DFT results

An O atom (bonded to 1 Ga and 3 Zn at 1.84 to 2.07 Å) in low-density non-crystalline InGaZnO4 (mass density 4.75 g/cm³) (defect-free, quenched sample 3) was studied in LAK on r2SCAN geometries (remark: such values missed their lab check; a learned potential made the glass), where its quadrupole coupling C_Q of ¹⁷O equals 2.70 MHz.